Computed values

Formula  Space group  System  Method  Remark  ΔE_sub [eV]
orthorhombic Rb₂PdO₂  No. 36  Ba on the Rb site (BaRb) (4-fold site), 1 of 12 replaced  LDA  doubtful: it includes the strain energy of another functional's geometry  -0.8